Crystal; Symmetry; Functional; r2SCAN superconducting critical temperature from the anisotropic Eliashberg equations [K]; experiment
Zn₃RuHo₂; R-3m; anisotropic Eliashberg theory in r2SCAN; 0.6; -
ThNbSi3; P63/mmc; anisotropic Eliashberg theory in r2SCAN; 0.0; -
GaPd₂Dy₂; Immm; anisotropic Eliashberg theory in r2SCAN; 1.0; -
MgCu4In; F-43m; anisotropic Eliashberg theory in r2SCAN; 0.1; -
rock-salt lanthanum monoxide; Fm-3m; anisotropic Eliashberg theory in r2SCAN; 12.5; -
MnP-type palladium monosilicide; -; anisotropic Eliashberg theory in r2SCAN; 0.2; superconducting temperature = 0.93 K (B31)
In₃Zn₂Nd₂; Cmcm; anisotropic Eliashberg theory in r2SCAN; 0.0; -
Pd₂NiCa₂; Cmce; anisotropic Eliashberg theory in r2SCAN; 0.0; -
Ta₄C₃; R3m; anisotropic Eliashberg theory in r2SCAN; 0.0; -
TiZr₄N₅; I4/m; anisotropic Eliashberg theory in r2SCAN; 15.8; -
MAX-phase AlTi₂N; -; anisotropic Eliashberg theory in r2SCAN; 0.0; -
La2Te; I4/mmm; anisotropic Eliashberg theory in r2SCAN; 4.4; -